First-principles data

When Ru3O8 in #14 is calculated with r²SCAN+U, the compression modulus is 134 GPa.
When CoTi2WN5 in Cm is calculated with HSE06, the calculated E_gap is 0.00 eV.